DFT results

gaseous MoCl5(py)⁻ (triplet, anion of: pentachloro(pyridine)molybdenum) was studied in ωB97X-D3(BJ), where its highest Hirshfeld spin population on one Cl atom equals 0.10 and its Hirshfeld spin population on the pyridine ligand equals 0.03.